First-principles data

Compound & Space group & Case & Theory & Result \\
\hline
NbVSe8 & P422 & double counting: fixed, bands: r2scan, kelvin: 600 & r2SCAN+DMFT at 600 K with a fixed double counting, paramagnetic & DMFT bandgap E$_g$ in the PM phase 0.0 eV; largest long-lived local moment along one axis in paramagnetic DMFT 0.54 μ_B; largest DMFT instantaneous local moment m$_{inst}$ along the spin quantisation axis 1.85 μ_B \\
MnCo$_3$B$_4$ & Pm & - & r2SCAN+DMFT at 600 K with a fixed double counting, paramagnetic & DMFT bandgap E$_g$ in the PM phase 0.0 eV; largest DMFT instantaneous local moment m$_{inst}$ along the spin quantisation axis 2.03 μ_B; largest long-lived local moment along one axis in paramagnetic DMFT 0.74 μ_B \\